First-principles data

rev-vdW-DF2 gives an ordered monolayer of the phosphonic acid C2H7O3P (R-PO(OH)2 → RPO3H* + ½ H2, R = ethyl) on (100) face of bare copper (coverage 5.26 molecules nm⁻², 2 per surface cell) (remark: not checked against measurements; a proton has passed between the heads, so the equation gives their average form) a reaction energy per molecule relative to the uncoated surface and gas-phase molecules (negative = favorable) of -1.79 eV and an areal reaction energy ΔE/A (uncoated surface and gas as reference, ΔE < 0 favorable) of -9.4 eV/nm².
r2SCAN+rVV10 on rev-vdW-DF2 geometries gives an ordered monolayer of the carboxylic acid C5H10O2 (R-COOH → RCOO* + H*, R = butyl, H* on a surface anion) on bare α-Al2O3(0001) (5.11 molecules per nm², 1 per cell) (remark: not checked against measurements) a reaction energy per molecule relative to the uncoated surface and gas-phase molecules (negative = favorable) of -2.56 eV.
BEEF-vdW on rev-vdW-DF2 geometries predicts that an ordered monolayer of the thiol C18H38S (R-SH → RS* + ½ H2, R = octadecyl) on (110) face of bare molybdenum (coverage 4.09 molecules nm⁻², 2 per surface cell) (remark: not checked against measurements) has a reaction energy per molecule relative to the uncoated surface and gas-phase molecules (negative = favorable) of -3.39 eV and a work function of the unfunctionalized surface of 4.80 eV.
r2SCAN+rVV10 on rev-vdW-DF2 geometries predicts that an ordered monolayer of the thiol C12H23F3S (R-SH → RS* + ½ H2, R = 12,12,12-trifluorododecyl) on (110) face of bare tungsten (coverage 3.54 molecules nm⁻², 1 per surface cell) (remark: not checked against measurements) has a reaction energy per molecule relative to the uncoated surface and gas-phase molecules (negative = favorable) of -3.62 eV and a work function of the unfunctionalized surface of 5.02 eV.
r2SCAN+rVV10 on rev-vdW-DF2 geometries predicts that an ordered monolayer of the sulfonic acid C12H26O3S (R-SO3H → RSO3* + H*, R = dodecyl, H* on a surface anion) on bare monoclinic HfO2(-111) substrate (coverage 4.58 molecules nm⁻², 2 per surface cell) (remark: not checked against measurements) has a reaction energy per molecule relative to the uncoated surface and gas-phase molecules (negative = favorable) of -3.52 eV.
BEEF-vdW on rev-vdW-DF2 geometries gives an ordered monolayer of the aminosilane C16H34F3NSi (O-H* + R-SiMe2(NMe2) → O-SiMe2R* + HNMe2, R = 12,12,12-trifluorododecyl) on (101)-oriented α-cristobalite SiO2 with 4.9 × 10¹⁴ single ≡Si-OH groups per cm² (coverage 2.45 molecules nm⁻², 2 per surface cell) (remark: not checked against measurements) a reaction energy per molecule relative to the uncoated surface and gas-phase molecules (negative = favorable) of -1.68 eV.
optB88-vdW on rev-vdW-DF2 geometries gives an ordered monolayer of the thiol C11H22S (R-SH → RS* + ½ H2, R = undec-10-enyl) on (0001) face of bare ruthenium (coverage 5.29 molecules nm⁻², 1 per surface cell) (remark: not checked against measurements) a reaction energy per molecule relative to the uncoated surface and gas-phase molecules (negative = favorable) of -3.15 eV.
rev-vdW-DF2 gives an ordered monolayer of the thiol C4H10S (R-SH → RS* + H*, R = butyl, H* on a surface anion) on bare monoclinic WO3(001) substrate (coverage 1.84 molecules nm⁻², 1 per surface cell) (remark: not checked against measurements; protons moved, so the layer isn't quite the equation's product) a reaction energy per molecule relative to the uncoated surface and gas-phase molecules (negative = favorable) of -1.15 eV and an areal reaction energy ΔE/A (uncoated surface and gas as reference, ΔE < 0 favorable) of -2.1 eV/nm².
r2SCAN+rVV10 on rev-vdW-DF2 geometries gives an ordered monolayer of the phosphonic acid C11H23O3P (R-PO(OH)2 → RPO3H* + H*, R = undec-10-enyl, H* on a surface anion) on clean Cu2O(111) surface (coverage 4.84 molecules nm⁻², 3 per surface cell) (remark: not checked against measurements; a non-stoichiometric surface may be more stable; not every molecule is bonded to the surface; protons moved, so the layer isn't quite the equation's product; includes a rearrangement of the surface) a reaction energy per molecule relative to the uncoated surface and gas-phase molecules (negative = favorable) of -2.94 eV.